Calculated properties

Formula  Symmetry  Theory  Remark  Energy of mixing from Ca3MgO4 and Ca3MgS4 in the Cmmm structure [meV/atom]
Ca₃MgSO₃  Amm2, No. 38  r²SCAN  doubtful: the cell and its end members may not have kept one structure  137.3
Ca3MgS2O2  Cmmm  GGA-PBEsol  doubtful: the cell and its end members may not have kept one structure  298.0